1. CsRbCd$_2$Sb$_2$ (P4mm, No. 99): DFT-PBEsol density of states within about 0.2 eV of the Fermi level 0.093 states/eV per atom, shear modulus (Hill average) 10.44 GPa, Young's modulus (Hill average) 26.71 GPa, elastic constant C11 43.86 GPa, elastic constant C12 10.48 GPa, elastic constant C13 12.70 GPa